Calculated properties

vanadium tantalum niobium carbide (V2TaNb2C5) (C2/m) by r2SCAN+rVV10 => volume per atom 10.4 Å3/atom
potassium rubidium lithium telluride (KRb3Li4Te4) (I4mm) by DFT-PBEsol => volume per atom 30.8 Å3/atom
magnesium beryllium tin arsenide (MgBeSn2As4) (I-4) by mBEEF => volume per atom 24.8 Å3/atom
vanadium platinum carbide (V5PtC2) (Immm) by DFT-r2SCAN => volume per atom 11.4 Å3/atom
barium zinc germanide (Ba3Zn4Ge2) (C2/m) by PET-OMAD-S (machine-learned potential) => volume per atom 26.8 Å3/atom
ScLa3H4I8 (Imm2) by r2SCAN+D3(BJ) => volume per atom 28.5 Å3/atom
SiGeSb2Se6 (R3) by HSE06+D3(BJ) => volume per atom 24.9 Å3/atom
Ta-Cu compound Ta5Cu (P-1) by DFT-HSE06 => volume per atom 17.2 Å3/atom